{"formula": "ReWTe4", "sg": "Cmm2", "xc": "r2SCAN+rVV10", "theoretical bandgap [eV]": 0.00}